We ran OFR2 on a zinc atom occupying a thallium lattice site (Zn_Tl) in cubic MgTlF3 [Pm-3m, no. 221] (sublattice concentration 1/8) and found that its net magnetic moment of the simulation cell (spin only) is 1 μB and its maximum local spin moment is 0.405 μB. When the (010) orthorhombic Y4AlSe2 surface [Cmcm, no. 63] (t_film = 13.2 Å) is calculated with HISS, the workfunction is 2.9 eV. We ran PET-OMat-S (machine-learned potential) on Si substituting for Al in Co2AlGe [Fm-3m] (1 in 8) and found that its energy of substitution is 0.4 eV. We ran optB88-vdW on a (110) film of YSc2Cu (about 8 Å thick (on the ordered crystal's own axes), with Li for the outermost Sc) and found that its workfunction is 2.6 eV.